DFT results

r2SCAN+U predicts that CuMnV$_{4}$O$_{12}$ (copper manganese vanadium oxide) in #5 has an absolute value of eQV_zz/h at the manganese nucleus of 44.0 MHz and a Mn NQR frequency ν$_{NQR}$ (highest line) of 13.0 MHz.
r2SCAN+U predicts that GaAlCrF$_{6}$ (gallium aluminum chromium fluoride) in #5 has a formation energy per atom of -2.92 eV atom⁻¹.